Calculated properties

With vdW-DF2, we obtain for AlCl₃ on an otherwise clean Al(111) surface (adsorbed without dissociation, 0.91/nm²) a d(Al_ads–Al_surf), shortest of 2.62 Å.
With rev-vdW-DF2, we obtain for Al(C2H5)2Cl adsorbed on Al-terminated Al3Ti(110) (remark: some starts fell apart, so it may be short-lived) a shortest Al_ads–Al_surf distance of 2.98 Å, a shortest interfacial Al–Ti bond, adsorbate Al to surface Ti of 3.07 Å, a shortest interfacial Cl–Al bond, adsorbate Cl to surface Al of 2.32 Å, a d$_{max}$(Al-C) within the adsorbate of 2.03 Å, an intra-adsorbate C–C bond length of 1.54 Å and an Al-Cl bond length of the adsorbed species of 2.48 Å.
With rev-vdW-DF2, we obtain for Al(N(CH$_3$)$_2$)2(Me-amd) on Al/Sc-terminated Al$_3$Sc(111) (Me-amd: N,N'-dimethylacetamidinate) a shortest Al_ads–Al_surf distance of 3.06 Å, a shortest interfacial Al–Sc bond, adsorbate Al to surface Sc of 3.23 Å, a shortest interfacial N–Al bond, adsorbate N to surface Al of 2.09 Å, a shortest interfacial N–Sc bond, adsorbate N to surface Sc of 2.35 Å, a d$_{max}$(Al-N) within the adsorbate of 2.02 Å and a d$_{max}$(C-N) within the adsorbate of 1.48 Å.
With rev-vdW-DF2, we obtain for AlH2(N(CH3)3) adsorbed on Al-terminated γ-TiAl(110) a shortest Al_ads–Al_surf distance of 2.61 Å, a shortest interfacial Al–Ti bond, adsorbate Al to surface Ti of 2.65 Å, a shortest interfacial H–Al bond, adsorbate H to surface Al of 1.82 Å, an Al-N bond length of the adsorbed species of 2.10 Å, a d$_{max}$(C-N) within the adsorbate of 1.49 Å and an Al-H bond length of the adsorbed species of 1.77 Å.
Calculations on AlH2(acac) adsorbed on Al-terminated RuAl(100) (acac: acetylacetonate) with rev-vdW-DF2 yield a shortest Al_ads–Al_surf distance of 2.63 Å, a shortest interfacial Al–Ru bond, adsorbate Al to surface Ru of 2.70 Å, a shortest interfacial C–Al bond, adsorbate C to surface Al of 2.26 Å, a shortest interfacial O–Al bond, adsorbate O to surface Al of 1.85 Å, a shortest interfacial H–Al bond, adsorbate H to surface Al of 1.81 Å and a d$_{max}$(C-C) within the adsorbate of 1.52 Å.
With rev-vdW-DF2, we obtain for AlI$_3$ on Al-terminated θ-CuAl$_2$(001) (remark: some starts fell apart, so it may be short-lived) a shortest Al_ads–Al_surf distance of 2.54 Å, a shortest interfacial I–Al bond, adsorbate I to surface Al of 2.80 Å and a d$_{max}$(Al-I) within the adsorbate of 2.74 Å.
With rev-vdW-DF2, we obtain for Al(N(CH$_3$)$_2$)(C$_2$H$_5$)$_2$ fragment on the aluminum-terminated Al$_3$Ta(110) surface (remark: some starts fell apart, so it may be short-lived) a shortest Al_ads–Al_surf distance of 2.62 Å, a shortest interfacial Al–Ta bond, adsorbate Al to surface Ta of 2.92 Å, a shortest interfacial C–Al bond, adsorbate C to surface Al of 2.27 Å, a shortest interfacial N–Al bond, adsorbate N to surface Al of 2.00 Å, a d$_{max}$(Al-C) within the adsorbate of 2.20 Å and a d$_{max}$(C-C) within the adsorbate of 1.54 Å.
With rev-vdW-DF2, we obtain for Al(N(CH$_3$)$_2$)3F on Al/Ir-terminated IrAl(110) a shortest Al_ads–Al_surf distance of 3.08 Å, a shortest interfacial N–Al bond, adsorbate N to surface Al of 2.05 Å, a shortest interfacial N–Ir bond, adsorbate N to surface Ir of 2.31 Å, a d$_{max}$(Al-N) within the adsorbate of 1.94 Å, a d$_{max}$(C-N) within the adsorbate of 1.49 Å and an Al-F bond length of the adsorbed species of 1.69 Å.